At the r2SCAN+rVV10 level, ZnS (wurtzite), Ca content 25% of cation sites (stress-free, one quasi-random Zn36Ca12S48 cell, single domain) shows a clamped-ion piezoelectric constant e33 of -0.55 C/m², an internal-strain part of the piezoelectric constant e33 of 1.27 C/m² and a clamped-ion elastic constant C33 of 150 GPa.